Computed values

At the r²SCAN+rVV10 level, a free-standing (110) film of 7 cation layers cut from zinc blende (F-43m) GaN (indices defined for lattice constants 4.5, 4.5, 4.5 Å, nothing adsorbed) (remark: not checked against measurements) shows a σ_surf along the 3.18 Å cell vector (tension-positive convention) of -0.98 N/m, a surface stress σ_s perpendicular to the 3.18 Å cell vector (negative if compressive) of -0.07 N/m and an unsigned shear surface stress along the cell's 3.18 Å side of 0.00 N/m.